First-principles data

scheelite-type BaWO4, point defect Bi_Ba, 1 in 4; LDA+U; total spin moment per cell 0.992 μ_B; largest atomic spin magnetic moment 0.380 μ_B
KNa4I5 (Immm), (100) surface, 4.6 Å film; HSE06; ⟨dNN⟩ 3.035 angstrom; separation of the film's two opposite outermost atomic planes 2.761 angstrom; shortest interatomic distance 2.985 angstrom
Sc2Mn2O7 (Fd-3m), Cd substituting for Sc, 1 in 8; HSE06; calculated widest gap in the density of states around EF 2.384 eV; calculated energy gap between occupied and unoccupied states 0.000 eV; total spin moment per cell 23 μ_B; largest atomic spin magnetic moment 3.020 μ_B
V2Te9 (C2/c); r²SCAN+D3(BJ) (remark: doubtful: a missing or small moment may come from starting with too little spin, or none); calculated widest gap in the density of states around EF 0.300 eV; calculated energy gap between occupied and unoccupied states 0.300 eV
L12 MnNi3 (Pm-3m), Li substituting for Ni, 1 in 24; PBEsol; substitution energy E_sub 0.6 eV
(11-20)-oriented ordered Mg0.5Cd0.5Se0.75Te0.25 surface (R3m), 6.5 Å film; r²SCAN+D3(BJ)-ATM; calculated smallest direct gap 2.296 eV
ordered Hf0.75Ti0.25S1.25Se0.75, neutral point defect V_Se (site 1 of 3) in a sheet, 36-atom cell; HISS (remark: doubtful); CBM depth below vacuum 4.9 eV
ZrSn4S10, Cl substituting for S (site 2 of 5) in a sheet, 1 in 20; r2SCAN; substitution energy E_sub -0.6 eV